Calculated properties

compound; system; method; remark; electron barrier shift (positive for an increase in effective work function) [eV]
interstitial nitrogen in a monoclinic HfO2(010) stack between TiN(001) electrodes, enriched by 3.7 O per nm²; N = 9.4×10¹³ cm⁻², 1.7 Å from the electrode's outermost plane at interface 1; LAK; "one site in one model; only its sign was checked against measurements"; 0.04
La at the position of one Al atom in amorphous Al2O3 between Mo(110) electrodes; 2.7 Å from the electrode's outermost atomic layer at interface 1, bonded to 4 O, 8.9×10¹³ cm⁻²; LAK; "one site in one model; includes a wider rearrangement of the stack; only its sign was checked against measurements"; 0.14
O_N in an MIM capacitor (orthorhombic Hf0.5Zr0.5O2 insulator, TiN(111) electrodes); in the electrode, 3.5 Å from interface 1, coordinated by 6 Ti, 6.3×10¹³ cm⁻²; HSE06 hybrid DFT; "one site in one model; the oxide holds a little charge at the Fermi level; run without spin; only its sign was checked against measurements"; 0.00
La on Hf's site in a stack of amorphous HfO2 and amorphous SiO2 between TiN(001) electrodes with 1.7 more O per nm²; 2.9 Å off the electrode's outermost plane at interface 1 (with a-HfO2), site: 1 N + 6 O, 8.6×10¹³ per cm²; DFT (PBEsol); "one site in one model; includes a wider rearrangement of the stack; only its sign was checked against measurements"; -0.07